First-principles data

Sr$_3$RhPd in P2$_1$/c by r2SCAN meta-GGA → DOS at the Fermi level 0.46 per eV per atom
Sc$_5$Co$_4$Au in P4/mmm by r2SCAN meta-GGA → DOS at the Fermi level 0.35 per eV per atom